tetragonal Pt2Si, +0.8% equibiaxial strain in (110)
functional: DFT (PBE)
strain normal to the (110) plane: -0.444 %

Ag2BaO2 (I4_1/amd), +1% equibiaxial strain in (110)
functional: DFT (PBEsol)
strain normal to the (110) plane: -1.389 %